According to AMSET without the carriers' screening of phonons (r2SCAN's bands fitted to HSE06's, with spin-orbit coupling), LiCoSeS (P3m1) (temperature: 300, bands: hse06, carriers: holes, doping: 19) has a Fröhlich scattering fraction for holes in the impurity-free crystal at 300 K of 68 %, a polar optical phonon scattering rate of holes in the pure crystal at 300 K of 15.2 per ps and a thermoelectric power from AMSET for 10¹⁹ holes/cm³ at 300 K of 361 uV/K.
According to AMSET (r2SCAN's bands fitted to HSE06's, with spin-orbit coupling), cesium hexachloroniobate(V) (R-3) (temperature: 300, bands: hse06, carriers: holes, doping: 19) has a Fröhlich scattering fraction for holes in the impurity-free crystal at 300 K of 95 %, a polar optical phonon scattering rate of holes in the pure crystal at 300 K of 639.5 per ps and a thermoelectric power from AMSET for 10¹⁹ holes/cm³ at 300 K of 559 uV/K.
At the AMSET without the carriers' screening of phonons (r2SCAN's bands fitted to HSE06's, with spin-orbit coupling) level, In3SbTe3 (R3m) (temperature: 300, bands: hse06, carriers: holes, doping: 19) shows a Fröhlich scattering fraction for holes in the impurity-free crystal at 300 K of 85 %, a polar optical phonon scattering rate of holes in the pure crystal at 300 K of 36.7 per ps and a thermoelectric power from AMSET for 10¹⁹ holes/cm³ at 300 K of 199 uV/K.
At the AMSET (r2SCAN's bands fitted to HSE06's, with spin-orbit coupling) level, NaScS2 (I41/amd) (temperature: 300, bands: hse06, carriers: holes, doping: 19) shows a Fröhlich scattering fraction for holes in the impurity-free crystal at 300 K of 95 %, a polar optical phonon scattering rate of holes in the pure crystal at 300 K of 102.6 per ps and a thermoelectric power from AMSET for 10¹⁹ holes/cm³ at 300 K of 268 uV/K.
At the AMSET (r2SCAN's bands fitted to HSE06's, with spin-orbit coupling) level, Li6BeO4 (P42/nmc) (temperature: 300, bands: hse06, carriers: holes, doping: 19) shows a Fröhlich scattering fraction for holes in the impurity-free crystal at 300 K of 79 %, a polar optical phonon scattering rate of holes in the pure crystal at 300 K of 34.7 per ps and a thermoelectric power from AMSET for 10¹⁹ holes/cm³ at 300 K of 469 uV/K.
According to AMSET (r2SCAN's bands fitted to HSE06's, with spin-orbit coupling), BiScBr6 (R3) (temperature: 300, bands: hse06, carriers: holes, doping: 19) has a Fröhlich scattering fraction for holes in the impurity-free crystal at 300 K of 94 %, a polar optical phonon scattering rate of holes in the pure crystal at 300 K of 338.2 per ps, an AMSET electrical conductivity at 300 K for a hole concentration of 10¹⁹ cm⁻³ of 6 S/cm and a thermoelectric power from AMSET for 10¹⁹ holes/cm³ at 300 K of 419 uV/K.
At the DFT-r2SCAN level, ZnB2S4 (I-4) (temperature: 300, carriers: holes, doping: 19) shows a Fröhlich scattering fraction for holes in the impurity-free crystal at 300 K of 81 %, a deformation potential E_def of the valence band of 0.9 eV, an optical dielectric constant (AMSET input) of 6.1, a static relative permittivity supplied to AMSET of 8.2 and an effective polar phonon energy of 41 meV.